- W2Se3S in Pm: r2SCAN (remark: doubtful: it includes the strain energy of another functional's geometry) energy relative to the ordered Cm structure 2.180 meV/atom
- Sc₂Nb₂AuAg in P-1, triclinic, P-1 order: optB86b-vdW (remark: doubtful: it includes the strain energy of another functional's geometry) energy relative to the ordered Cm structure -2.553 meV/atom
- Ga3PAs2 in Cm, Imm2 order: PET-OMat-S (machine-learned potential) energy relative to the ordered Cm structure -2.206 meV/atom
- GeSiN₂O in P1, triclinic, P1 order with 64% unlike pairs: PBEsol energy relative to the ordered Cm structure 2.419 meV/atom
- ordered InSb₀.₅As₀.₅ in Cm, monoclinic, R3m order: PBE+D3(BJ) (remark: doubtful: it includes the strain energy of another functional's geometry) energy relative to the ordered Cm structure 12.44 meV/atom
- ordered Cd₀.₂₅Zn₀.₇₅O in Cm, monoclinic, P1 order with 46% unlike pairs: PBEsol energy relative to the ordered Cm structure -9.247 meV/atom
- ordered W₀.₅Mo₀.₅N in P-3m1, trigonal: AM05 (remark: doubtful: it includes the strain energy of another functional's geometry) energy relative to the ordered Cm structure 8.242 meV/atom
- InGa2AlSb4 in P1, P1 order with 67% unlike pairs: rSCAN (remark: doubtful: it includes the strain energy of another functional's geometry) energy relative to the ordered Cm structure 0.023 meV/atom
- GaAlAs2 in Pmn21: PBEsol energy relative to the ordered Cm structure -0.209 meV/atom
- InGaAlSb₃ in P1, triclinic, P1 order with 62% unlike pairs: PBEsol energy relative to the ordered Cm structure 0.190 meV/atom
- Cd2VAsO7 in C2/m, C2/m order with 100% unlike pairs: PBEsol+U (remark: doubtful: it includes the strain energy of another functional's geometry) energy relative to the ordered Cm structure 0.287 meV/atom
- ordered NbAs₀.₇₅P₀.₂₅ in P1, triclinic, P1 order with 44% unlike pairs: PBEsol energy relative to the ordered Cm structure 2.375 meV/atom
- ordered Sn₀.₂₅Ge₀.₇₅Se in R3m, rhombohedral: vdW-DF-cx energy relative to the ordered Cm structure 9.301 meV/atom
- HfTa₂Nb₂C₅ in P-1, triclinic, P-1 order: AM05 (remark: doubtful: it includes the strain energy of another functional's geometry) energy relative to the ordered Cm structure -1.055 meV/atom
- In5NP3As in Cc, Cc order with 42% unlike pairs: PBEsol (remark: doubtful: it includes the strain energy of another functional's geometry) energy relative to the ordered Cm structure -1.292 meV/atom
- YScN₂ in R-3m, rhombohedral: PET-OMat-S (machine-learned potential) energy relative to the ordered Cm structure -5.299 meV/atom
- MgZnO2 in Pmn21: PET-OMat-S (machine-learned potential) energy relative to the ordered Cm structure 0.913 meV/atom
- NbWCN in Pmm2: r²SCAN+SOC (remark: doubtful: it includes the strain energy of another functional's geometry) energy relative to the ordered Cm structure -5.082 meV/atom
- Ga3P2As in Cc: PBE energy relative to the ordered Cm structure -2.260 meV/atom
- ordered Sc₀.₅In₀.₅N in C2/m, monoclinic: WC (remark: doubtful: it includes the strain energy of another functional's geometry) energy relative to the ordered Cm structure -7.073 meV/atom
- InGaAlAs₃ in P1, triclinic: PBE+D3(BJ) (remark: doubtful: it includes the strain energy of another functional's geometry) energy relative to the ordered Cm structure 2.595 meV/atom
- HfTaC₂ in C2/m, monoclinic, P4/mmm order: LDA (remark: doubtful: it includes the strain energy of another functional's geometry) energy relative to the ordered Cm structure 13.09 meV/atom
- Sn₂Sb₂Te₅ in P-1, triclinic, P-1 order with 39% unlike pairs: PBE (remark: doubtful: it includes the strain energy of another functional's geometry) energy relative to the ordered Cm structure 4.451 meV/atom
- Ge₂Sb₂Te₅ in P1, triclinic, P1 order with 50% unlike pairs: PW91 (remark: doubtful: it includes the strain energy of another functional's geometry) energy relative to the ordered Cm structure -3.269 meV/atom